DFT results

Calculations on a (001) slab of AgAu4 (space group Immm) (film 14.7 angstroms in thickness) with r2SCAN+D3(BJ) (remark: doubtful: it includes the strain energy of another functional's geometry) yield a surface energy of 1.41 J/m². With PBEsol+D3, we obtain for CN7Si6 (space group Pm) (pair in the close arrangement) a largest spin moment on one atom of 0.707 μB. Calculations on Br2Cl4LiNa5 (space group C2) with HSE06@PBE yield a calculated band gap of 5.80 eV. With RPBE, we obtain for a (0001)-oriented slab of yttrium(III) oxide (approximately 10 Å thick, with Ga on the outermost Y sites) an electron affinity of 2.23 eV.